MgCd2HgS4 (I-42m), point defect Be(Mg), sublattice concentration 1/4; PET-OMat-S+D3(BJ) (machine-learned potential); substitution energy E_sub: 1.0 eV
VCoAs (Pnma), (001) facet, film thickness 6.8 Å; LDA; magnetization M: 0.2 Bohr magnetons per atom
Mn2FeCo (I-4m2), (100) facet, film thickness 3.5 Å; r²SCAN; average DOS within approximately ±0.2 eV of the Fermi level: 0.757 states/eV per atom; near-EF spin polarization: -50.53 %; largest local magnetic moment (spin contribution): 4.011 μ_B
Ga5Al3AsSb7 (Pmm2), point defect Si(Al) (site 2 of 3), sublattice concentration 1/6; HSE06 (remark: doubtful: it includes the strain energy of another functional's geometry); substitution energy E_sub: 1.7 eV
Ga3B15P16O2 (Cm), middle pair; HSE06; average DOS within approximately ±0.4 eV of the Fermi level: 0.002 states/eV per atom
NaAg2InCl6 (R3); MACE-MPA-0 (machine-learned potential); Hill-averaged shear modulus GH: 6.05 GPa; E_Hill: 16.84 GPa; elastic stiffness constant C11: 38.57 GPa; elastic stiffness constant C12: 24.92 GPa; elastic stiffness constant C13: 18.89 GPa; elastic stiffness constant C33: 32.60 GPa
LaHfGe3 (P6_3/mmc), neutral point defect He(i), 30-atom supercell, referenced to the pure elements; TM (remark: doubtful: it includes the strain energy of another functional's geometry); E_f: 2.0 eV
In2Ga4PSb5 (P3m1), neutral point defect Va(P), 48-atom supercell; LDA (remark: doubtful: the moment doesn't fit the electron count, so bands are partly filled on this k-mesh); total magnetization of the cell: 0.506 μ_B; largest local magnetic moment (spin contribution): 0.076 μ_B
MoTe2 (P-6m2), nanosheet, 2-layer; revTPSS; ionization potential: 5.0 eV; vs experimental value: MoTe2 (P63/mmc): ionisation energy = 4.9 eV ((0001) face, photoemission)
Li2O (P4_2/mnm), (001) facet, film thickness 9.2 Å; PBEsol; ionization potential: 4.9 eV
V3Mo3Al (P-1); MACE-MPA-0 (machine-learned potential); mean atomic volume: 15 A^3/atom
Ge6TeSe5 (Cm), (010) facet, film thickness 5.9 Å; LAK; conduction band minimum below the vacuum level: 4.1 eV
CaCuAs (I4_1md), (110) facet, film thickness 7.2 Å; r2SCAN+D3(BJ)-ATM+SOC; conduction band minimum below the vacuum level: 3.5 eV
Al4PAsSb2 (P3m1), (11-20) facet, film thickness 10.3 Å; optB88-vdW; ionization potential: 5.1 eV
Ir3Pt (C2/m), point defect Ag(Pt), sublattice concentration 1/9; HSE06 (remark: doubtful: it includes the strain energy of another functional's geometry); substitution energy E_sub: 0.7 eV
RuIn3 (Pnma), (100) surface, 3.6 Å film; PBEsol; workfunction: 3.5 eV